First-principles data

bare Ru(0001) slab, reaction [C3H7O]* + HfCp(NMe2)3 → NMe2* + [C3H7O]Hf(C5H5)(NMe2)2 (HfCp(NMe2)3 = (cyclopentadienyl)tris(dimethylamido)hafnium) at a full inhibitor layer of isopropanol (bound by iPrOH → C3H7O* + ½ H2; 3.8 per nm²), 1.57 nm² cell, gas at 10 Pa by transition-state theory on r2SCAN+rVV10 (remark: not checked against measurements; an unconfirmed saddle; with estimated vibrations) -> base-10 logarithm of the Arrhenius A factor for reaction from the adsorbed precursor state in s⁻¹ at 250 °C 8.4, log10 k_fwd (k_fwd in s⁻¹, adsorbed reactant) at 250 °C -7.4
bare W(110) slab, reaction [C4H11O3P]* + Ru(tmm)(CO)3 → [C4H11O3P]Ru(tmm)(CO)2* + CO (Ru(tmm)(CO)3 = tricarbonyl(trimethylenemethane)ruthenium) at a full inhibitor layer of butylphosphonic acid (bound by BuPO3H2 → PC4H10O3* + ½ H2; 5.4 per nm²), less one molecule per cell,, 1.48 nm² cell, gas at 10 Pa by transition-state theory on r2SCAN+rVV10 (remark: not checked against measurements; a structure isn't fully relaxed; from a constrained structure, not a true saddle; the reference layer relaxed to a lower form; with estimated vibrations) -> base-10 logarithm of the Arrhenius A factor for reaction from the adsorbed precursor state in s⁻¹ at 250 °C 10.3, log10 k_fwd (k_fwd in s⁻¹, adsorbed reactant) at 250 °C -28.2
a-SiO2 surface covered with fluorine at 4.1 atoms/nm², reaction HfCl4 → HfCl3* + Cl* (opening one of the surface's Si-O bonds), 1.45 nm² cell, gas at 10 Pa by transition-state theory on r2SCAN+rVV10 (remark: this method missed its lab check on sticking probabilities; one patch of a glass that a learned potential made; the slab has a lower form; with estimated vibrations) -> base-10 logarithm of the Arrhenius A factor for reaction from the adsorbed precursor state in s⁻¹ at 250 °C 12.2, log10 k_fwd (k_fwd in s⁻¹, adsorbed reactant) at 250 °C 0.8
amorphous Al2O3 with 7.2 OH per nm², reaction SiMe2(NMe2)2 → SiMe2(NMe2)* + NMe2* (SiMe2(NMe2)2 = bis(dimethylamino)dimethylsilane), 1.11 nm² cell, gas at 10 Pa by transition-state theory on r2SCAN+rVV10 (remark: this method missed its lab check on sticking probabilities; one patch of a glass that a learned potential made; other bonds change too; the saddle covers only part of the step; the slab has a lower form; with estimated vibrations) -> base-10 logarithm of the Arrhenius A factor for reaction from the adsorbed precursor state in s⁻¹ at 250 °C 11.7, log10 k_fwd (k_fwd in s⁻¹, adsorbed reactant) at 250 °C -4.0
β-Si3N4(0001) surface terminated with 6.0 Si-H and 6.0 NH groups per nm², reaction BuSH → SBu* + H* (by S-H scission, opening one of the surface's Si-N bonds; BuSH = butanethiol), 1.50 nm² cell, gas at 10 Pa by transition-state theory on r2SCAN+rVV10 (remark: this method missed its lab check on sticking probabilities; a lower path may exist; with estimated vibrations) -> base-10 logarithm of the Arrhenius A factor for reaction from the adsorbed precursor state in s⁻¹ at 250 °C 11.6, log10 k_fwd (k_fwd in s⁻¹, adsorbed reactant) at 250 °C -7.2
amorphous HfO2 with 6.7 OH per nm², reaction O-H* + Hf(NMe2)4 → O-Hf(NMe2)3* + HNMe2 (Hf(NMe2)4 = tetrakis(dimethylamido)hafnium) at a full inhibitor layer of ethanol (bound by EtOH + OH* → C2H5O* + H2O; 5.9 per nm²), 1.19 nm² cell, gas at 10 Pa by transition-state theory on r2SCAN+rVV10 (remark: not checked against measurements; a lower path may exist; from a constrained structure, not a true saddle; one patch of a glass that a learned potential made; with estimated vibrations) -> base-10 logarithm of the Arrhenius A factor for reaction from the adsorbed precursor state in s⁻¹ at 250 °C 9.9, log10 k_fwd (k_fwd in s⁻¹, adsorbed reactant) at 250 °C -29.7
bare TiN(100), reaction Ru(tmm)(CO)3 → Ru(tmm)(CO)2* + CO* (Ru(tmm)(CO)3 = tricarbonyl(trimethylenemethane)ruthenium) at a full inhibitor layer of butyltrihydroxysilane (bound by Si(nBu)(OH)3 → SiC4H11O3* + ½ H2; 5.6 per nm²), 1.78 nm² cell, gas at 10 Pa by transition-state theory on r2SCAN+rVV10 (remark: not checked against measurements; a surface atom is drawn up, over an unknown barrier; from a constrained structure, not a true saddle; its electronic state is in doubt; with estimated vibrations) -> base-10 logarithm of the Arrhenius A factor for reaction from the adsorbed precursor state in s⁻¹ at 250 °C 11.3, log10 k_fwd (k_fwd in s⁻¹, adsorbed reactant) at 250 °C -82.8